Formula & Space group & Method & States at the Fermi level [per eV per atom] \\
\hline
monoclinic Sc$_4$SbAsTe$_2$ & P2/m & r²SCAN & 0.52 \\
Y4RuIr & C2/c & r²SCAN & 0.63 \\
triclinic CuCo$_2$Fe$_3$(PO$_4$)$_6$ & P1 & r2SCAN+U & 0.12 \\
monoclinic intermetallic Ca$_8$NiIn$_2$ & C2/m & r²SCAN & 0.65 \\